Calculated properties

At the DFT-PBEsol level, Sn solute atom in the Σ7 (321)/[-111] symmetric tilt GB in face-centred cubic Au (one solute atom per 0.95 nm²) (remark: the same calculation in r2SCAN missed its lab check) shows an E_seg at the most favorable segregation site, relative to a substitutional site in bulk Au (negative if bound) of -0.52 eV.
At the ωB97M-V/C-PCM//B3LYP-D4 level, the InCl2(H2O)-NH2 + H2O2 reaction in water (In–N bond oxidation, cluster model of InN) (3 further explicit waters, etchant at 1 mol/L, multistep oxidation) (remark: this method missed its lab check; probably too high, as this functional overestimates saddles with a long O-O bond; the metal has fewer neighbors than in many solids, so may react far more easily than its film; the metal may hold too few waters; ωB97M-V's barriers on metals are below measured ones) shows an effective activation Gibbs energy at 25 °C (maximum rise above the lowest preceding minimum, reactants included) of 141.1 kJ/mol and a base-10 logarithm of the per-bond Eyring rate in s⁻¹ at 25 °C and an etchant concentration of 1 mol L⁻¹ of -11.9.
According to CCSD(T)//ωB97X-D3(BJ), the gas-phase dissociative ionization e⁻ + ZnHMe → ZnH⁺ + CH3 + 2 e⁻ (remark: not checked against measurements) has a thermochemical threshold at 0 K of 11.04 eV.
At the ωB97M-V/SMD//B3LYP-D4 level, the aqueous oxidation of the Si-Si bond of SiH-Si under the dimer of a nine-atom cage cut from Si(100) and capped with H (a cluster model of silicon) by H2O2 (3 further explicit waters, etchant at 1 mol/L, multistep oxidation) (remark: this method missed its lab check; the change with temperature is unreliable) shows an effective activation Gibbs energy at 80 °C (maximum rise above the lowest preceding minimum, reactants included) of 143.2 kJ/mol and a base-10 logarithm of the per-bond Eyring rate in s⁻¹ at 80 °C and an etchant concentration of 1 mol L⁻¹ of -8.3.
At the r2SCAN+rVV10 level, a single Ir adatom on Ir(111) with 1/4 ML of adsorbed Cl (remark: this method missed its lab check on metal adatoms; the adatom is metastable, as it's lower once it enters or rearranges the surface; the slab's magnetism may be an artefact; the added element's arrangement is assumed) shows an adatom adsorption energy, E_ads = E(slab+atom) − E(slab) − E(atom) of -6.200 eV.
According to PBE0-D3(BJ)//ωB97X-D3(BJ), the gas-phase dissociative ionization e⁻ + TiCp(OMe)3 → Ti(OMe)3⁺ + Cp + 2 e⁻ (remark: not checked against measurements) has a thermochemical threshold at 0 K of 9.52 eV.
At the r2SCAN+rVV10 level, Pd(acac)2 adsorbed on hydroxylated α-Al2O3(0001), with 15.3 bridging OH per nm² (coverage 0.73 per nm², intact) shows a distortion energy of the surface on adsorption of 0.08 eV, a molecular deformation energy on adsorption of 0.09 eV, an interaction energy of the deformed adsorbate and surface of -1.80 eV and an adsorption energy contribution from nonlocal vdW correlation of -0.91 eV.
At the r2SCAN + spin-orbit coupling + Boltzmann transport with a constant mean free path level, Nb5Pt3O in P63/mcm (r2SCAN structure) (remark: the same calculation in r2SCAN missed its lab check; the mean Hall coefficient's sign depends on the scattering that is assumed; may not be converged; so anisotropic that a polycrystal's value can lie far from the mean) shows a normal Hall coefficient at 295 K (low field along a, negative for n-type conduction) of 2.00 ×10⁻¹⁰ m³/C, an ordinary weak-field Hall coefficient at 295 K with the field along the c axis (negative for electron-like carriers) of 5.65 ×10⁻¹⁰ m³/C and an ordinary ⟨R_H⟩ (295 K, B → 0, orientation average) of 3.21 ×10⁻¹⁰ m³/C.
According to optB86b-vdW on r2SCAN geometries, molybdenum diffusion via vacancies in hexagonal Re in P6_3/mmc, No. 194 (on Re's site, paired with a vacancy of Re) (remark: not checked against measurements) has an in-plane migration barrier, (001) plane of 1.67 eV, an upper bound on the migration barrier for three-dimensional diffusion of 1.73 eV, a peak energy of the highest impurity–vacancy exchange step, measured from the most strongly bound impurity–vacancy pair of 0.90 eV and a binding energy of the solute–vacancy pair (positive values mean binding) of 0.11 eV.
At the DFT (r2SCAN) level, an O atom (bonded to 2 In and 2 Zn; 3.86 Å from the defect) at interstitial H (charge -1; as H on metal; nearest metals In at 1.8 Å, In at 2.8 Å, Zn at 3.1 Å, Ga at 3.1 Å and Zn at 3.3 Å) in amorphous InGaZnO4 (cooled at 270 K/ps) (remark: such values missed their lab check; a learned potential made the glass; usually not the lowest form at this charge) shows a C_Q(¹⁷O) of 2.98 MHz and a η (EFG) of 0.79.
At the ωB97M-V//ωB97X-D3(BJ) level, gaseous GaMe2(AsH3)⁻ (anion of: (arsine)dimethylgallium) shows a ground-state spin multiplicity (2S + 1) of 1.
According to HSE06 on r2SCAN geometries, a Zn atom (bonded to 4 O; 2.43 Å from the defect) at interstitial H (charge +1; as a hydroxyl; nearest metals Zn at 2.4 Å, In at 2.7 Å, In at 2.7 Å, In at 2.7 Å and Ga at 3.4 Å) in amorphous phase of In-Ga-Zn-O with 3:1:2 cation stoichiometry (remark: such values missed their lab check; a learned potential made the glass; the sign means little, as η is near 1) has a ⁶⁷Zn quadrupolar coupling constant C_Q of -20.4 MHz.
According to DFT (r2SCAN), a Ga atom (bonded to 5 O; 3.93 Å from the defect) at an O vacancy holding two H (charge 0; as two H on metals; the missing O was bonded to 3 Ga; nearest metals Ga at 1.6 Å, Ga at 2.0 Å, Ga at 2.1 Å, Ga at 3.5 Å and Ga at 3.5 Å) in Ga-Zn-O in the amorphous phase (Ga:Zn at. ratio 5:1) (remark: not checked against measurements; a learned potential made the glass; with the core hole its sign may differ) has an initial-state Ga 1s core-level shift (CLS) from the mean Ga binding energy in the defect-free film of 0.03 eV and an initial-state gallium 1s core-electron binding energy minus that of the same atom without the defect of -0.15 eV.
According to unimolecular rate theory on ωB97M(2)//PBE0-D3(BJ), gaseous Al(N(CH3)2)2(Me-amd) (10 Pa in 100 Pa of N2, Me-amd: N,N'-dimethylacetamidinate) (remark: the same calculation in ωB97M-V missed its lab check on main-group rates) has a log10 of the total first-order rate constant for one-step unimolecular decomposition, in s⁻¹, at 100 °C of -13.4, a log10 of the total first-order rate constant for one-step unimolecular decomposition, in s⁻¹, at 200 °C of -8.1, a log10 of the total first-order rate constant for one-step unimolecular decomposition, in s⁻¹, at 300 °C of -4.6, a log10 of the total first-order rate constant for one-step unimolecular decomposition, in s⁻¹, at 400 °C of -2.1 and a temperature needed for one-step unimolecular decomposition at a total rate of 0.01 s⁻¹ of 405 °C.
At the HISS level, oxygen vacancy with incorporated nitrogen near the interface between amorphous Al2O3 and the amorphous In3GaZn2O8 beneath it (0.4 Å into the amorphous In3GaZn2O8 from interface 1) (remark: one site in one model; the passivant doesn't stay bonded at the defect; the same calculation in HSE06 missed its lab check) shows an ε(+2/+1) − E_VBM, a-In3GaZn2O8 of 1.27 eV.
According to r2SCAN+rVV10, the reaction MoCl5 → MoCl4* + Cl* at a full inhibitor layer of 1-hexyne (bound by BuCCH → C6H9* + ½ H2; 5.4 per nm²), less one molecule per cell, on clean (110) facet of W (1.48 nm² cell) (remark: an unconfirmed saddle; other bonds change too; the inhibitors move aside, over an unknown barrier) has a Bader net atomic charge of the reacting Mo at the saddle point of 1.31 e and a Bader net atomic charge of the reacting Cl at the saddle point of -0.57 e.
At the r2SCAN molecular dynamics level, one impact of a neutral 25 eV Ar atom on monoclinic-phase HfO2(-111) without adsorbates (incident along the normal, aimed at a point 0.1 Å from the highest Hf atom, on a line that passes 1.69 Å from O at the top and 0.10 Å from Hf 0.9 Å below the top, slab at 0 K, depths below the host's highest atom, negative above it) (remark: one trajectory, not a mean) shows an E_kin,proj(t = 1.2 fs) of 25.02 eV, an E_kin,proj(t = 7.1 fs) of 25.04 eV, an E_kin,proj(t = 13 fs) of 24.95 eV, an E_kin,proj(t = 19 fs) of 24.02 eV, an E_kin,proj(t = 25.2 fs) of 16.48 eV and an E_kin,proj(t = 31.1 fs) of 0.38 eV.
At the ωB97M-V//ωB97X-D3(BJ) level, the Cl-loss channel forming POCl2⁻ in DEA to gaseous POCl3 (remark: not checked against measurements) shows a thermochemical threshold at 0 K of -0.01 eV.
According to PBEsol + Landauer transport, the Σ5 (310)[001] symmetric tilt grain boundary in bcc V (remark: the same calculation in r2SCAN missed its lab check; its magnetic state is unsure) has an area-normalized resistance of 0.522 fΩ m², a mean electron reflectance of 53.6 % and an areal Landauer conductance of 1.027 ×10¹⁵ S/m².
At the PBE0-D3(BJ)//ωB97X-D3(BJ) level, the process e⁻ + Ti(SH)3 → Ti(SH)2⁻ + SH (DEA, gas phase) (remark: not checked against measurements; a ground state's spin is unsure) shows a thermochemical threshold at 0 K of 2.21 eV.
At the rev-vdW-DF2//r2SCAN+rVV10 level, the removal of one surface atom as Ru(g) on initially unpassivated RuAl(110) with oxygen adsorbed to an areal density of 16.0 atoms/nm² (1.00 nm² cell) (remark: not checked against measurements; a rebuilt layer, which a real surface needn't reach; an upper bound; r2SCAN+rVV10's magnetism here may be an artefact) shows a lowest removal energy found among the sites, with any ligands supplied by the surface of 6.48 eV.
At the r2SCAN molecular dynamics level, one impact of a neutral 6.8 eV Xe atom on Pt(111) without adsorbates (incident at 45° from the normal, on a line that passes 1.40 Å from Pt at the top and 1.12 Å from Pt at the top, slab at 0 K, depths below the host's highest atom, negative above it) (remark: one trajectory, not a mean) shows an E_kin,proj(t = 1.3 fs) of 6.86 eV, an E_kin,proj(t = 24 fs) of 6.90 eV, an E_kin,proj(t = 44.4 fs) of 6.92 eV, an E_kin,proj(t = 64.8 fs) of 6.78 eV, an E_kin,proj(t = 85.7 fs) of 6.28 eV and an E_kin,proj(t = 107.9 fs) of 5.01 eV.
According to r2SCAN on r2SCAN+rVV10 geometries, O-site F at the (11-20) 180° domain boundary in R3c LiNbO3 (the Y wall, charge +1, defect at (0.625, 0.875, 0.25) of the non-polar parent's rhombohedral cell, one defect per 82 Å² of wall) (remark: not checked against measurements; uncorrected for its images' field, which can attract the wall) has an energy of attraction between the defect and the domain wall (negative if they repel) of 0.213 eV and an energy difference between the two domains (absolute value) of 0.020 eV.
At the DFT (r2SCAN) level, a Zn atom (bonded to 4 O; 2.44 Å from the defect) at an O vacancy (charge +2; the missing O was bonded to 1 In and 3 Zn; nearest metals In at 2.0 Å, Zn at 2.4 Å, Zn at 2.4 Å, Zn at 2.5 Å and Zn at 3.1 Å) in amorphous In-Ga-Zn oxide (In:Ga:Zn = 1:1:4) (remark: such values missed their lab check; a learned potential made the glass) shows a ⁶⁷Zn quadrupolar coupling constant C_Q of 27.6 MHz and a η (EFG) of 0.19.